Calculations on a neutral Pb-on-S antisite (next to 6 Pb) in PbSnS2 [R-3m] (32-atom cell) with HSE06 hybrid DFT yield a theoretical energy of the lowest unoccupied state relative to the highest occupied state of 0.000 eV.

Calculations on Pb substituting for Al (site 2 of 3) in Ga5Al3As8 [R3m] (1 in 9) with PBEsol+D3 yield a theoretical energy of the lowest unoccupied state relative to the highest occupied state of 0.000 eV.

With DFT-LDA, we obtain for neutral Li_{i} in niobium vanadium iodide NbVI6 [P-31m] (periodic cell with 24 atoms) (remark: doubtful: the moment doesn't fit the electron count, so bands are partly filled on this k-mesh) a theoretical energy of the lowest unoccupied state relative to the highest occupied state of 0.000 eV.

With HSE06 hybrid DFT, we obtain for Hf substituting for La in Cs2LaLuS4 [P-3m1] (1 in 4) a theoretical energy of the lowest unoccupied state relative to the highest occupied state of 0.000 eV.

With HSE06+D3(BJ), we obtain for Te substituting for P in HgP2 [P-3m1] (1 in 18) a theoretical energy of the lowest unoccupied state relative to the highest occupied state of 0.000 eV.

Calculations on Pb substituting for Sb (3-fold site) in InSb2Se3 [P-3m1] (1 in 12) with r2SCAN+D3(BJ) yield a theoretical energy of the lowest unoccupied state relative to the highest occupied state of 0.000 eV.

With r2SCAN+rVV10, we obtain for Mn substituting for Ti in TiPdSi [Pnma] (25% Mn) (remark: doubtful: the moment doesn't fit the electron count, so bands are partly filled on this k-mesh) a theoretical energy of the lowest unoccupied state relative to the highest occupied state of 0.000 eV.

Calculations on Mg_{Bi} (site 1 of 2) in GeBi4Te7 [P-3m1] (1 out of 12) with HSE06 hybrid DFT yield a theoretical energy of the lowest unoccupied state relative to the highest occupied state of 0.000 eV.

With DFT (PBEsol), we obtain for neutral v_{I} (site 2 of 2) in CuGaCl2I2 [P1] (periodic cell with 36 atoms) a theoretical energy of the lowest unoccupied state relative to the highest occupied state of 0.507 eV.

With SCAN, we obtain for the Sr-Cu-Sn compound SrCu4Sn [F-43m] a theoretical energy of the lowest unoccupied state relative to the highest occupied state of 0.195 eV.

Calculations on Y_{Sc} (site 1 of 4) in scandium indium nitride Sc7InN8 [P4/mmm] (doped with 14.3% yttrium) with DFT-LDA yield a theoretical energy of the lowest unoccupied state relative to the highest occupied state of 0.000 eV.

Calculations on As_{S} (site 1 of 4) in CdHgSSe [Cm] (1 out of 8) with DFT (PBEsol) yield a theoretical energy of the lowest unoccupied state relative to the highest occupied state of 0.000 eV.

With HSE06+D3(BJ), we obtain for Sb_{Te} (site 1 of 4) in Te2Br [Pnma] (1 out of 32) a theoretical energy of the lowest unoccupied state relative to the highest occupied state of 0.000 eV.

With DFT (PBEsol), we obtain for neutral v_{As} (next to 2 Ga and 2 In) in In7GaP6As2 [Pm] (periodic cell with 32 atoms) a theoretical energy of the lowest unoccupied state relative to the highest occupied state of 0.000 eV.

With optPBE-vdW, we obtain for Co_{V} in titanium vanadium chloride TiVCl6 [C2/m] (1 out of 4) a theoretical energy of the lowest unoccupied state relative to the highest occupied state of 0.000 eV.

With vdW-DF3-opt1, we obtain for neutral Pb_{Se} (next to 4 Pb and 2 Sn) in lead tin selenide Pb5Sn2Se7 [P-1] (periodic cell with 28 atoms) a theoretical energy of the lowest unoccupied state relative to the highest occupied state of 0.000 eV.